In₃Se₆Y (R3); r²SCAN; density: 5.65 g/cm³; energy above competing phases: 68 meV/atom; cohesive energy: 3.65 eV/atom
CuSe₈Ti₄ (P-3m1); PBEsol; volume: 20 Å³/atom